Computed values

According to r2SCAN+rVV10, the etch step *ZnBr + *O + HBr(g) → *ZnBr-Br + *O-H, where Br is shared with Zn (HBr splitting its H-Br bond; once the site has reacted with 1 HBr) on bare wz-ZnO(10-10) slab (1.34 nm² surface cell) (remark: charges from the smooth valence density) has a total Bader charge Q of the gas-derived atoms in the adsorbed-product structure of 0.07 e.

At the r2SCAN+rVV10 level, the etch step SOCl2(g) → Cl (on 1 Cu) + SOCl (on 3 Cu), with the surface's Cu-Cu and Cu-Cu formed, and Cu-Cu, Cu-Cu, Cu-Cu and Cu-Cu parted (SOCl2 breaking its S-Cl bond) on pristine Cu2O(111) (1.24 nm² surface cell) (remark: the surface is metastable, as it has a lower form; charges from the smooth valence density) shows a total Bader charge Q of the gas-derived atoms in the adsorbed-product structure of -0.89 e.

At the r2SCAN+rVV10 level, the etch step *AlF + HF(g) → *AlF-F + H (on 1 O) (HF splitting its H-F bond; once the site has reacted with 1 HF) on amorphous Al2O3 with no adsorbates or capping groups (at a site with one Al that starts bonded to F at 1.66, O at 1.71, O at 1.79 and O at 1.83 Å, 1.11 nm² cell) (remark: one patch of a glass that a learned potential made; charges from the smooth valence density) shows a q_Bader(TS) summed over the atoms from the gas of -0.11 e and a total Bader charge Q of the gas-derived atoms in the adsorbed-product structure of -0.19 e.

At the r2SCAN+rVV10 level, the etch step (*O)2SiF2 + ClF3(g) → (*O)SiF3 + *OClF2 (ClF3 breaking the Si-O back bond; once the site has reacted with 1 HF) on α-cristobalite SiO2(101) surface with a coverage of 4.9 F/nm² (1.63 nm² surface cell) (remark: charges from the smooth valence density) shows a total Bader charge Q of the gas-derived atoms in the adsorbed-product structure of -0.44 e.

According to r2SCAN+rVV10, the etch step Br2(g) → 2 Br (each on 1 Ga) (Br2 breaking its Br-Br bond) on pristine GaSb(110) (1.58 nm² surface cell) (remark: charges from the smooth valence density) has a total Bader charge Q of the gas-derived atoms in the adsorbed-product structure of -1.08 e.

At the r2SCAN+rVV10 level, the etch step *NH + HI(g) → I (on 1 Ga) + *NH-H (HI splitting its H-I bond) on GaN(10-10) surface passivated with one fluorine atom on every top-layer gallium and one hydrogen atom on every top-layer nitrogen (0.99 nm² surface cell) (remark: charges from the smooth valence density) shows a q_Bader(TS) summed over the atoms from the gas of -0.03 e and a total Bader charge Q of the gas-derived atoms in the adsorbed-product structure of 0.09 e.

At the r2SCAN+rVV10 level, the etch step *AlCl2 + HCl(g) → *AlCl2-Cl + H (on 1 N), where Cl is shared with Al (HCl splitting its H-Cl bond; once the site has reacted with 2 HCl) on bare AlN(10-10) (0.93 nm² cell) (remark: the molecule first splits at other atoms; the reference surface relaxed to a lower form; the saddle covers only a later part of the step; the site starts with other ligands than the equation's; charges from the smooth valence density) shows a q_Bader(TS) summed over the atoms from the gas of -0.41 e.

According to r2SCAN+rVV10, the etch step SOCl2(g) → Cl (on 2 In) + SOCl (on 1 In and 1 O), with the surface's In-O parted (SOCl2 breaking its S-Cl bond) on pristine bixbyite In2O3(111) (1.78 nm² surface cell) (remark: charges from the smooth valence density) has a q_Bader(TS) summed over the atoms from the gas of -0.22 e and a total Bader charge Q of the gas-derived atoms in the adsorbed-product structure of -0.09 e.